Simulation summary

* sapphire (aluminum oxide), Al-site Mg paired with O-site Cl, charge +1, spin 1/2, about C1 symmetry, nucleus: Cl with 3 Al at 2.13 to 2.26 Å and 1 Mg at 2.32 Å, part of the defect, 2.75 Å from the atom with the most spin: DD-PBE0 on HSE06 geometries (remark: this charge is never the stable one) ³⁵Cl quadrupole coupling constant 14.6 MHz, spin-up minus spin-down electron count in the atom's Voronoi cell 0.005 electrons
* a single Ga adatom on monolayer MoS2: transition-state theory on HSE06//r2SCAN+rVV10 with r2SCAN+rVV10's prefactor (remark: the same calculation in r2SCAN+rVV10 missed its lab check on barriers) jump rate per path along the easiest diffusion direction at 25 °C 6.3e+08 s⁻¹, jump rate per path along the easiest diffusion direction at 100 °C 3.9e+09 s⁻¹, jump rate per path along the easiest diffusion direction at 250 °C 3.1e+10 s⁻¹, jump rate per path along the easiest diffusion direction at 400 °C 1e+11 s⁻¹
* amorphous Ga-Zn-O with Ga:Zn = 2:1, Ga atom (neighbours O at 1.81, 1.86 and 1.86 Å; H at 1.69 Å; nearest metal Ga at 3.01 Å; 1.69 Å from the defect) at an O vacancy holding one H (charge +1; as H on metal; the missing O was bonded to 3 Ga; nearest metals Ga at 1.8 Å, Ga at 1.9 Å, Ga at 2.8 Å, Ga at 3.5 Å and Ga at 3.7 Å): HSE06 on r2SCAN geometries (remark: such values missed their lab check; a learned potential made the glass; includes a lasting rearrangement of the glass) ⁷¹Ga QCC (C_Q) -14.3 MHz, quadrupolar asymmetry 0.30
* formation of [CeF4(H2O)3]⁻ from [CeF3(H2O)4] and F⁻ in water with release of H2O: ωB97M-V/C-PCM//B3LYP-D4 with no outer waters (remark: the same calculation in ωB97M-V/SMD missed its lab check) log K for binding at 25 °C 11.3
* magnesia, Mg-site Zr, q = +1, 1 unpaired spin, defect density 1e20 cm⁻³, without phonon-carrier scattering: r2SCAN + T-matrix and Boltzmann transport (remark: this method missed its lab check on dopants that give free carriers; leaves out scattering by the defect's spin or reorientation) lattice thermal conductivity at 300 K with defect scattering from the mass difference only 44.5 W m⁻¹ K⁻¹
* zircon (ZrSiO4), O-site N, total magnetization (μB): 0 for q = +1, 1 for q = 0: HISS (remark: one charge is never the lowest (negative U); the same atoms are lower as another defect; a lower electronic state was found; one vibration describes it poorly; such values missed their lab check) Huang–Rhys S of the final charge state +1 after a vertical transition at the geometry of charge state 0 29, effective phonon energy ħΩ in charge state +1, along the +1/0 configuration coordinate 84 meV, Huang–Rhys S of the final charge state 0 after a vertical transition at the geometry of charge state +1 130, effective phonon energy ħΩ in charge state 0, along the +1/0 configuration coordinate 39 meV
* 4H-silicon carbide, C-site Fe, 4H polytype, quasi-cubic (k) C site, q = +1, 1 unpaired electron, Fe relaxed off-site into an interstitial-plus-vacancy-like configuration, no free-carrier scattering, 1×10²⁰ cm⁻³: PBEsol (partly with r2SCAN force constants) + T-matrix and Boltzmann transport (remark: the same calculation in r2SCAN missed its lab check on dopants that give free carriers; leaves out scattering by the defect's spin or reorientation; from a small supercell, whose images affect the defect strongly) mean phonon-defect scattering rate at 2 THz (mass perturbation only) 0.22 ns⁻¹, mean phonon-defect scattering rate at 3 THz (mass perturbation only) 1.4 ns⁻¹, mean phonon-defect scattering rate at 4 THz (mass perturbation only) 5.9 ns⁻¹, mean phonon-defect scattering rate at 6 THz (mass perturbation only) 82 ns⁻¹, mean phonon-defect scattering rate at 8 THz (mass perturbation only) 93 ns⁻¹, mean phonon-defect scattering rate at 12 THz (mass perturbation only) 47 ns⁻¹
* germanium, S-vacancy complex, at the measured lattice, charge -1, spin 1/2, about Cs symmetry, nucleus: Ge with 3 Ge at 2.48 to 2.53 Å, with the most spin, mean of 2 alike: DD-PBE0 on HSE06 geometries (remark: probably depends on the cell's size; sensitive to the k-mesh) spin-up minus spin-down electron count in the atom's Voronoi cell 0.137 electrons
* adsorbed (CH3)2NNH2 on the ruthenium (0001) surface already bearing 1.9 methylcyclopentadienyl groups per square nanometer, 1.59 nm² surface supercell: rev-vdW-DF2 (remark: this method missed its lab check on clean surfaces) adsorbate binding energy (negative = attractive) -1.28 eV
* indium(III) phosphide, P vacancy paired with P-site C, charge +1, spin 1/2, about Cs symmetry, nucleus: In with 4 P at 2.55 to 2.60 Å, 8.4 Å from the atom with the most spin, mean of 2 alike: HSE06 (remark: this charge is never the stable one) spin-up minus spin-down electron count in the atom's Voronoi cell 0.004 electrons, l = 0 projected spin population in the atom's PAW sphere 0.001 electrons, integrated p spin density inside the atomic PAW sphere 0.002 electrons, d-orbital spin population in the atom's PAW sphere 0.001 electrons
* Ti-doped polar orthorhombic HfO2 (Pca2₁) with Ti on 6.25% of cation sites, (001) film, +2% biaxial strain, one Hf30Ti2O64 SQS, lowest-barrier unconstrained switching path found, 32 f.u.: r2SCAN+rVV10 cell volume per cation at the saddle point 33.96 Å³, calculated band gap (at the transition state) 3.5 eV
* cobalt disilicide in Fm-3m, solute Re atoms, rich limits from the elemental reference phases or the onset of spontaneous vacancy formation, neglecting secondary compound phases: RPBE on r2SCAN geometries (remark: not checked against measurements) Q_int (equilibrium, Co-rich, from the most stable site) 3.19 eV, Q_int (equilibrium, Si-rich, from the most stable site) 2.79 eV
* Mn substituting for Si at the coincidence interface of tetragonal MoSi2(110) with Si-terminated 3C-SiC(111), one solute atom per 0.71 nm², matched at 4:9 surface cells, rotated by 0.1°, SiC strained by -2% and -2.3%: r²SCAN (remark: this method missed its lab check; an idealized interface, with no sites tried inside the SiC; includes a transfer of charge that parted faces wouldn't have) free-surface minus interface segregation energy per solute atom (Rice-Wang, negative = embrittling), with the solute on the SiC fracture surface 0.71 eV, areal change in work of separation caused by the solute (negative if embrittling), solute on the SiC fracture surface 0.16 J/m^2
* OH-terminated β-Ga2O3(010) with 5.8 terminal and 5.8 bridging hydroxyls per nm², surface O atom (bonded to H and Ga, and to Si of the adsorbate; donating an H bond to O; 0.2 Å above the adsorbate-free surface's top heavy atom) beside the adsorbed product of the step O-H* + Si2Cl6 → O-Si(SiCl3)Cl2* + HCl (SiCl3 = trichlorosilyl), surface coverage 0.73 nm⁻²: r2SCAN+rVV10 (remark: the product may have lower forms) O–H bond length 1.00 Å, O–Ga bond length 1.93 Å, surface–adsorbate O–Si bond length 1.80 Å, r(H···O) as hydrogen-bond donor 1.64 Å
* adlayer of hfac on Ir(100), 1.86 nm² cell, hfac: hexafluoroacetylacetonate: rev-vdW-DF2 (remark: not checked against measurements) average formation energy ΔE_form per adsorbed species at 0.5 adsorbates/nm², with gaseous H2O, CH4, HF and H2 as references 7.82 eV, average formation energy ΔE_form per adsorbed species at 1.1 adsorbates/nm², with gaseous H2O, CH4, HF and H2 as references 7.79 eV, average formation energy ΔE_form per adsorbed species at 1.6 adsorbates/nm², with gaseous H2O, CH4, HF and H2 as references 7.78 eV, average formation energy ΔE_form per adsorbed species at 2.1 adsorbates/nm², with gaseous H2O, CH4, HF and H2 as references 8.00 eV, average formation energy ΔE_form per adsorbed species at 2.7 adsorbates/nm², with gaseous H2O, CH4, HF and H2 as references 8.40 eV
* a-In2O3, O atom (bonded to 4 In; 3.40 Å from the defect) at an O vacancy (charge +2; the missing O was bonded to 4 In; nearest metals In at 2.2 Å, In at 2.6 Å, In at 2.7 Å, In at 2.8 Å and In at 3.6 Å): LAK on r2SCAN geometries (remark: such values missed their lab check; a learned potential made the glass; includes a lasting rearrangement of the glass) ¹⁷O quadrupolar coupling constant C_Q -1.90 MHz